First-principles data

amorphous InGaZnO<sub>4</sub> generated with a cooling rate of 270 K/ps, Zn atom (bonded to 4 O; 3.35 Å from the defect) at interstitial H (charge -1; as a hydroxyl; nearest metals Zn at 2.5 Å, Ga at 2.6 Å, Zn at 2.6 Å, Ga at 2.8 Å and In at 2.8 Å) by HSE06 on r2SCAN geometries (remark: such values missed their lab check; a learned potential made the glass; it may ionize in a larger cell; metals trap two of the electrons, and in HSE06 such forms are almost never as stable as charge +1) → zinc-67 quadrupolar coupling C_Q 19.5 MHz